{"formula": "orthorhombic Cs₂Tl₂Br₃Cl₃", "sg": "Fmm2", "case": "uniaxial strain ∥ [010]: +0.8%", "xc": "MACE-MPA-0 (machine-learned potential)", "energy relative to the unstrained cell [meV/atom]": 0.174, "uniaxial stress, positive in tension [GPa]": 0.174}
{"formula": "orthorhombic MnFe₂CoNi₈", "sg": "Pmm2", "case": "uniaxial strain ∥ [010]: -1.2%", "xc": "PET-OMat-S (machine-learned potential)", "energy relative to the unstrained cell [meV/atom]": 0.752, "uniaxial stress, positive in tension [GPa]": -1.798}
{"formula": "trigonal SiSSe", "sg": "P3m1", "case": "[11̄00]–[0001] shear strain: +1.5%", "xc": "PBE+D3(BJ)", "energy relative to the unstrained cell [meV/atom]": 0.156, "shear stress [GPa]": 0.170}
{"formula": "tetragonal NbBi", "sg": "I4₁md", "case": "under biaxial strain of +0.8% in the (001) plane", "xc": "PW91", "energy relative to the unstrained cell [meV/atom]": 1.716, "mean in-plane stress, positive in tension [GPa]": 1.520}